Computed values

Crystal & Case & Functional & Remark & Result \\
\hline
the reaction Si2H6* → SiH3SiH2* + H* on Rh(211) precovered with 1.7 acac per nm² & 1.78 nm² cell, acac: acetylacetonate & harmonic transition-state theory on RPBE//rev-vdW-DF2 & it may split as it lands; only an estimate, as no saddle converged; the reactant is unbound in this method, so this means little & lg(k_fwd/s⁻¹) at 200 °C -10.4; lg(k_fwd/s⁻¹) at 300 °C -6.5; lg(k_fwd/s⁻¹) at 400 °C -3.8 \\
the reaction Ru(hfac)2(CO)2* → Ru(hfac)(CO)2* + hfac* on Ru(0001) precovered with 5.0 H per nm² & 1.59 nm² cell, hfac: hexafluoroacetylacetonate & harmonic transition-state theory on optB88-vdW//rev-vdW-DF2 & the same calculation in rev-vdW-DF2 missed its lab check on clean surfaces' barriers; the search may have missed a lower arrangement of the layer; DFT didn't follow the whole path; may be too fast, as any rise to the separated fragments isn't counted & lg(k_fwd/s⁻¹) at 200 °C 6.3; lg(k_fwd/s⁻¹) at 300 °C 7.7; lg(k_fwd/s⁻¹) at 400 °C 8.7 \\
reaction Ti(CH3)(Cp)* → Ti(CH3)* + (Cp)* on Si/Ti-terminated C54-TiSi2(131) (axes a < b < c) & - & harmonic transition-state theory on optB88-vdW//rev-vdW-DF2 & the same calculation in rev-vdW-DF2 missed its lab check on barriers; the saddle has no imaginary mode on a rigid slab; the surface itself rearranges; the barrier may be too low, as DFT didn't follow the whole path; a much lower path may exist; DFT didn't follow the whole path & lg(k_fwd/s⁻¹) at 200 °C -5.6; lg(k_fwd/s⁻¹) at 300 °C -2.4; lg(k_fwd/s⁻¹) at 400 °C -0.1; log10 of the site-normalized backward rate constant in s⁻¹ at unit coverages, 300 °C 4.9 \\
splitting of adsorbed MoOCl3 into adsorbed MoOCl2 and one chlorine adatom on Si-terminated Mo3Si(110) with silicon predeposited at an areal density of 17.7 atoms/nm² & 1.35 nm² cell & harmonic transition-state theory on optB88-vdW//rev-vdW-DF2 & the same calculation in rev-vdW-DF2 missed its lab check on clean surfaces' barriers; the surface itself rearranges; an adsorbed state may be short-lived; the layer rearranges into a higher form than its reference, and a lower one may exist; the search may have missed a lower arrangement of the layer; only an estimate, as no saddle converged & lg(k_fwd/s⁻¹) at 200 °C 12.1; lg(k_fwd/s⁻¹) at 300 °C 12.1; lg(k_fwd/s⁻¹) at 400 °C 12.1 \\
the reaction HI* → H* + I* on Mo(110) precovered with 3.6 PF3 per nm² & 1.12 nm² cell & harmonic transition-state theory on RPBE//rev-vdW-DF2 & the saddle is mainly another motion than the bond's breaking & lg(k_fwd/s⁻¹) at 200 °C 13.0; lg(k_fwd/s⁻¹) at 300 °C 13.1; lg(k_fwd/s⁻¹) at 400 °C 13.1; log10 of the site-normalized backward rate constant in s⁻¹ at unit coverages, 300 °C -7.5 \\
reaction Hf(N(CH3)2)3(NH3)(Cp)* → Hf(N(CH3)2)2(NH3)(Cp)* + N(CH3)2* on Hf/N-terminated HfN(100) & - & harmonic transition-state theory on optB88-vdW//rev-vdW-DF2 & the same calculation in rev-vdW-DF2 missed its lab check on barriers & lg(k_fwd/s⁻¹) at 200 °C 6.8; lg(k_fwd/s⁻¹) at 300 °C 7.9; lg(k_fwd/s⁻¹) at 400 °C 8.7; log10 of the site-normalized backward rate constant in s⁻¹ at unit coverages, 300 °C 1.0 \\
reaction Ni(iPr-amd)2* → Ni(iPr-amd)* + iPr-amd* on Al/Ni-terminated NiAl(110) precovered with 21.9 Ni per nm² & 1.64 nm² cell, iPr-amd: N,N'-diisopropylacetamidinate & harmonic transition-state theory on r2SCAN+rVV10//rev-vdW-DF2 & the same calculation in rev-vdW-DF2 missed its lab check on clean surfaces' barriers; may include the slab's own magnetism; the barrier may be far too high, as the path may not begin at the reactant's lowest pose; the surface itself rearranges; the program warned about an electronic state; may be too fast, as any rise to the separated fragments isn't counted & lg(k_fwd/s⁻¹) at 200 °C 7.2; lg(k_fwd/s⁻¹) at 300 °C 8.0; lg(k_fwd/s⁻¹) at 400 °C 8.6 \\
the reaction Co(tmeda)Cl2* + SiH3* → Co(tmeda)Cl* + SiH3Cl* on Co/Si-terminated CoSi2(110) & tmeda: tetramethylethylenediamine & harmonic transition-state theory on RPBE//rev-vdW-DF2 & only an estimate, as no saddle converged; further bonds break past the saddle & log10 of the forward reaction rate per site in s⁻¹ at unit coverages and 200 °C 8.7; log10 of the forward reaction rate per site in s⁻¹ at unit coverages and 300 °C 9.5; log10 of the forward reaction rate per site in s⁻¹ at unit coverages and 400 °C 10.1; log10 of the site-normalized backward rate constant in s⁻¹ at unit coverages, 300 °C 7.5 \\